{"formula": "As2 Cd1 Cu1 Lu1", "sg": "P3m1", "xc": "PBEsol", "remark": "without LO-TO splitting", "top optical phonon [cm-1]": 229}
{"formula": "Ge2 Ir1 Ni2 Ti1", "sg": "P4mm", "xc": "HSE06", "remark": "without LO-TO splitting", "top optical phonon [cm-1]": 306}
{"formula": "Ta4 V3", "sg": "P6/mmm", "xc": "PBEsol", "remark": "without LO-TO splitting", "top optical phonon [cm-1]": 302}
{"formula": "Mg1 Mo1 N2", "sg": "R-3m", "xc": "SevenNet-0 (machine-learned potential)", "remark": "without LO-TO splitting", "top optical phonon [cm-1]": 629}